DFT results

orthorhombic potassium chlorite in Cmcm by r2SCAN meta-GGA => calculated bandgap energy 2.6 eV
CuNb2O6 in C2/m by HSE06 hybrid DFT => calculated bandgap energy 3.6 eV [measured: CuNb2O6 (phase not stated): band gap = 1.9 eV (powder, p-type, solution combustion synthesis, calcined at 600 C)]
hexagonal CuMg2Ba2P3 in P63/mmc by HSE06 hybrid DFT => calculated bandgap energy 1.1 eV
orthorhombic La2SrO4 in Cmcm by r2SCAN meta-GGA => calculated bandgap energy 3.1 eV